DFT results

Calculations on Sn substituting for Bi in Gd6FeBi2 (space group P-62m) (1 in 6) with r²SCAN yield a ΔE_sub of 0.4 eV.